DFT results

| crystal | system | method | remark | result |
|---|---|---|---|---|
| porous organosilicate glass (SiCOH) with two methyl groups to three Si (modelled as Si27C18O45H54) | one NO molecule, at one cell's lowest site, centred 2.43 Å from the nearest atom of the undisturbed glass, closest contact O to H 2.72 Å, at rest | r2SCAN+rVV10 | the glass is a bond-switching model; the search can miss sites where the gas takes an electron or reacts | highest harmonic eigenfrequency of the guest with the glass immobilised 1990 cm^-1; guest harm. vib. freq. (2nd highest, glass fixed) 120 cm^-1; 3rd highest harmonic frequency of the guest (host atoms fixed) 100 cm^-1; rigid-host harmonic frequency ω of guest mode 4 (in descending order of frequency) 80 cm^-1; rigid-host harmonic frequency ω of guest mode 5 (in descending order of frequency) 60 cm^-1 |
| amorphous indium gallium zinc oxide with an atomic ratio of In:Ga:Zn = 2:1:3 | In atom (bonded to 5 O; 3.20 Å from the defect) at an O vacancy holding two H (charge 0; as two H on metals; the missing O was bonded to 1 Ga and 3 Zn; nearest metals Zn at 1.9 Å, Zn at 2.0 Å, Zn at 2.5 Å, Ga at 3.2 Å and Zn at 3.3 Å) | HSE06 on r2SCAN geometries | such values missed their lab check, which had only other elements; a learned potential made the glass; the sign means little, as η is near 1 | ¹¹⁵In nuclear quadrupole coupling constant (C_Q) -134 MHz |